| formula | space group | functional | enthalpy of formation [eV/atom] |
|---|---|---|---|
| triclinic AgAu2BiO | P-1, #2 | r2SCAN+rVV10 | -0.44 |